Compound; Symmetry; System; Functional; Remark; Result
triclinic In₄Pd₅Pt₄; No. 2; -; rev-vdW-DF2; -; electronic density of states near the Fermi level (within about 0.4 eV) 0.439 states/eV per atom
monoclinic K₂SCl₆; No. 12; -; LDA (VWN); -; calculated band gap 1.94 eV
tetragonal AgNbHf(100); No. 129; 6.8 Å thick film; DFT-HSE06; -; electronic density of states near the Fermi level (within about 0.2 eV) 0.757 states/eV per atom
monoclinic PtSnS₂Se₂; No. 8; two-dimensional (2D) nanosheet, 1 ML; r2SCAN+D3(BJ); doubtful; conduction band minimum below the vacuum level 4.60 eV
RaI4; P-1; (100) surface, 17.4 Å film; DFT-HSE06; -; calculated band gap 2.48 eV
InAl4As3Sb2; Cm; -; DFT-HSE06; -; "calculated maximum gap around the Fermi energy 1.720 eV; calculated energy of the lowest unoccupied state relative to the highest occupied state 1.720 eV"
tetragonal AlGaCu₂Pd₂Zr₂; No. 115; neutral Cu monovacancy (V_Cu), 32-atom simulation cell; DFT-PBEsol; -; electronic density of states near the Fermi level (within about 0.4 eV) 0.464 states/eV per atom
α-HgS; -; Cr atom occupying a Hg lattice site (Cr_Hg), on 1 of 12 sublattice sites; r2SCAN+rVV10; -; "cell spin magnetic moment 4 Bohr magnetons; largest atomic spin magnetic moment 3.497 Bohr magnetons"
orthorhombic In₂Rh₃Mg(010); No. 65; 20.1 Å thick film; v2-sregTM; -; electronic density of states near the Fermi level (within about 0.2 eV) 0.394 states/eV per atom
rhombohedral ZnPtSrBa; No. 160; K atom occupying a Sr lattice site (K_Sr), on 1 of 7 sublattice sites; r2SCAN+SOC; -; electronic density of states near the Fermi level (within about 0.4 eV) 0.669 states/eV per atom
tetragonal Pd₂PtSc; No. 123; neutral Pd monovacancy (V_Pd), 32-atom simulation cell; DFT-HSE06; -; electronic density of states near the Fermi level (within about 0.4 eV) 0.432 states/eV per atom
tetragonal IrTiO₄(110); No. 109; 9.3 Å thick film; DFT-r2SCAN; -; valence band maximum below the vacuum level 6.74 eV
tetragonal PtNiCo₈Pd₂Cu₄; No. 139; -; DFT (LDA); -; average volume per atom 11.2 Å3/atom
rhombohedral TaHfCN(112̄0); No. 166; 6.3 Å thick film; HISS; -; WF 3.49 eV
orthorhombic Pd₆Fe₂V(010); No. 69; 11.2 Å thick film; DFT-PBEsol; doubtful; "electronic density of states near the Fermi level (within about 0.2 eV) 0.836 states/eV per atom; spin polarisation near the Fermi level -52.48 %; largest atomic spin magnetic moment 2.900 Bohr magnetons"
rhombohedral AlInTe₂(112̄0); No. 160; 4.1 Å thick film; DFT-PBEsol; -; surface energy σ 0.17 J m-2